Computed values

When C₁₆H₁₁NOS₂ in P1̄ is calculated with r²SCAN+rVV10 shifted to the HSE06 gap, the direct optical absorption onset E_onset at 1 μm⁻¹ is 3.37 eV, the calculated optical absorption onset relative to Eg is 0.03 eV, the direct optical absorption onset E_onset at 10 μm⁻¹ is 3.51 eV, the α_dir(589 nm) is 0.00 per μm and the photovoltaic efficiency limit of a 0.5 μm film from direct optical transitions is 1.9 %. We ran r²SCAN shifted to the HSE06 gap on Nd4GeO8 in Pnma (remark: 4f levels left out) and found that its direct optical absorption onset E_onset at 1 μm⁻¹ is 5.67 eV, its calculated optical absorption onset relative to Eg is 0.53 eV, its direct optical absorption onset E_onset at 10 μm⁻¹ is 6.15 eV, its α_dir(589 nm) is 0.00 per μm and its photovoltaic efficiency limit of a 0.5 μm film from direct optical transitions is 0.0 %. When KTmSnCl6 in P312 is calculated with r²SCAN+rVV10 shifted to the HSE06 gap (remark: 4f levels left out), the direct optical absorption onset E_onset at 1 μm⁻¹ is 4.79 eV, the calculated optical absorption onset relative to Eg is 0.07 eV, the direct optical absorption onset E_onset at 10 μm⁻¹ is 4.89 eV, the α_dir(589 nm) is 0.00 per μm and the photovoltaic efficiency limit of a 0.5 μm film from direct optical transitions is 0.0 %. We ran r²SCAN+U shifted to the HSE06 gap on FeCr(PO4)2 in P21/m and found that its direct optical absorption onset E_onset at 1 μm⁻¹ is 3.44 eV, its calculated optical absorption onset relative to Eg is 0.02 eV, its direct optical absorption onset E_onset at 10 μm⁻¹ is 3.64 eV, its α_dir(589 nm) is 0.00 per μm and its photovoltaic efficiency limit of a 0.5 μm film from direct optical transitions is 1.5 %. When MnH₂CPO₆ in C2/m is calculated with r²SCAN+U shifted to the HSE06 gap, the direct optical absorption onset E_onset at 1 μm⁻¹ is 4.56 eV, the calculated optical absorption onset relative to Eg is 0.03 eV, the direct optical absorption onset E_onset at 10 μm⁻¹ is 6.07 eV, the α_dir(589 nm) is 0.00 per μm and the photovoltaic efficiency limit of a 0.5 μm film from direct optical transitions is 0.0 %. When LuYO₂(O₂) in Cm is calculated with r²SCAN shifted to the HSE06 gap, the direct optical absorption onset E_onset at 1 μm⁻¹ is 5.99 eV, the calculated optical absorption onset relative to Eg is 0.14 eV, the direct optical absorption onset E_onset at 10 μm⁻¹ is 6.36 eV, the α_dir(589 nm) is 0.00 per μm and the photovoltaic efficiency limit of a 0.5 μm film from direct optical transitions is 0.0 %. We ran r²SCAN+U shifted to the HSE06 gap on YbCrO₃ orthochromite and found that its direct optical absorption onset E_onset at 1 μm⁻¹ is 3.58 eV, its calculated optical absorption onset relative to Eg is 0.02 eV, its direct optical absorption onset E_onset at 10 μm⁻¹ is 3.62 eV, its α_dir(589 nm) is 0.00 per μm and its photovoltaic efficiency limit of a 0.5 μm film from direct optical transitions is 0.9 %. We ran r²SCAN shifted to the HSE06 gap on Na₆Ca₃P₄S₁₆ in R3m and found that its direct optical absorption onset E_onset at 1 μm⁻¹ is 3.82 eV, its calculated optical absorption onset relative to Eg is 0.37 eV, its direct optical absorption onset E_onset at 10 μm⁻¹ is 4.75 eV, its α_dir(589 nm) is 0.00 per μm and its photovoltaic efficiency limit of a 0.5 μm film from direct optical transitions is 0.2 %.